Calculated properties

formula	symmetry	theory	remark	energy per atom referenced to the I-42d atomic arrangement [meV per atom]
ZnSiP2	Ama2	PBE+U	doubtful: it includes the strain energy of another functional's geometry	65.44
CuGaSe2	#8	PET-OMAD-S (machine-learned potential)	-	62.49
LiGaSe2	Pmn21	r2SCAN meta-GGA	doubtful: it includes the strain energy of another functional's geometry	85.15
AgInS2	#25	DFT (PBEsol)	-	9.223
P2SnZn	#39	DFT (PBEsol)	doubtful: it includes the strain energy of another functional's geometry	25.98